First-principles data

amorphous Ta91Ti9 oxide / r2SCAN+rVV10 (remark: a learned potential made the glass) / Cahill-Pohl lower limit to the thermal conductivity at 300 K 0.77 W m-1 K-1 / Cahill–Pohl κ_min in the high-temperature limit 0.83 W m-1 K-1 / longitudinal speed of sound 4.04 km/s / transverse sound velocity vt 2.25 km/s